Simulation summary

## PtCl2 adsorbed on Si-terminated PtSi(011) (axes b < a < c)
rev-vdW-DF2 results
closest Pt(ads)–Si(surf) contact: 2.23 angstrom
shortest adsorbate-surface Pt-Pt bond length: 2.85 angstrom
closest Cl(ads)–Si(surf) contact: 2.16 angstrom
longest platinum-chlorine bond length in the adsorbate: 2.79 angstrom